formula & case & theory & remark & thermochemical threshold E$_{th}$(0 K) [eV] \\
\hline
electron-impact ion-pair formation from gas-phase AlBr$_3$(C$_2$H$_4$) producing AlBr$_3$⁻ and C$_2$H$_4$⁺ & - & PBE0-D3(BJ)//ωB97X-D3(BJ) & not checked against measurements & 9.16 \\
dissociative attachment process e + ScCl$_2$I → Cl + ScClI⁻ in the gas phase & - & B2GP-PLYP-D3(BJ)//ωB97X-D3(BJ) & not checked against measurements; spin-contaminated & 3.63 \\
the gas-phase dissociative ionization e⁻ + HfCl(NH2) → HfCl + NH2⁺ + 2 e⁻ & - & CCSD(T)//ωB97X-D3(BJ) & not checked against measurements; the spin-orbit correction may lower a closed shell slightly too much & 15.70 \\
gas-phase ion-pair formation e⁻ + MoCpF → MoF⁺ + Cp⁻ + e⁻ & - & PBE0-D3(BJ)//ωB97X-D3(BJ) & not checked against measurements & 10.23 \\
gas-phase dissociative electron attachment e⁻ + InMe(OH)2 → In(OH)2⁻ + CH3 & - & r2SCAN-D4//ωB97X-D3(BJ) & not checked against measurements & 0.07 \\
gas-phase dissociative electron attachment e⁻ + SiEt2Cl2 → SiEt2Cl⁻ + Cl & - & PBE0-D3(BJ)//ωB97X-D3(BJ) & not checked against measurements & 3.40 \\
gas-phase dissociative electron attachment e⁻ + WF5(SMe) → WF4(SMe)⁻ + F & - & B2GP-PLYP-D3(BJ)//ωB97X-D3(BJ) & not checked against measurements; a ground state's spin is unsure & 2.47 \\
the gas-phase dissociative electron attachment e⁻ + MoF5(NCO) → MoF5⁻ + NCO & - & r2SCAN-D4//ωB97X-D3(BJ) & not checked against measurements & -0.04 \\
dissociative electron ionisation of isolated Ni(C$_2$H$_4$)(CO)$_2$ (products: Ni(CO)$_2$, C$_2$H$_4$⁺, 2 e⁻) & - & B2GP-PLYP-D3(BJ)//ωB97X-D3(BJ) & not checked against measurements & 11.84 \\
reaction C$_2$F$_5$Br(g) + e⁻ → CF$_2$BrCF$_2$⁺(g) + F(g) + 2e⁻ & parent molecule: bromopentafluoroethane & PBE0-D3(BJ)//ωB97X-D3(BJ) & - & 13.84 \\
Br⁻ formation from gaseous IrO$_2$Br by electron-induced ion-pair dissociation, leaving IrO$_2$⁺ & - & PBE0-D3(BJ)//ωB97X-D3(BJ) & not checked against measurements & 10.36 \\
gas-phase dissociative electron attachment e⁻ + Fe(chd)(CO)2 → Fe(CO)2⁻ + chd & chd: 1,3-cyclohexadiene & r2SCAN-D4//ωB97X-D3(BJ) & not checked against measurements; the double hybrid and the other functionals disagree; a ground state's spin is unsure & 1.48 \\